Computed values

Q: What does PBEsol give for beta-SiC?
A: The distance between Si and its 4 nearest C neighbours is 1.89 Å and the Si–C stretching force constant for the 4 nearest C neighbors is 10.1 eV/Å².